monoclinic HfO₂, Si_Hf–W_Hf center, charge 0, spin 1, about C1 symmetry, nucleus: W with 7 O at 2.03 to 2.36 Å, part of the defect and with the most spin | hybrid DFT (HSE06) (remark: transition-metal guests' couplings missed their lab check; much of the isotropic part may be the PAW potential's error; the PAW potential made test molecules' isotropic parts too large; the orbital term is left out, and may be large; the isotropic part lacks core polarization; in a test radical the isotropic part was over 25% off the all-electron value) | ¹⁸³W hyperfine tensor principal value of smallest magnitude -124 MHz | tungsten-183 principal hyperfine parameter (middle by magnitude) -154 MHz | ¹⁸³W principal hyperfine coupling constant of largest magnitude -170 MHz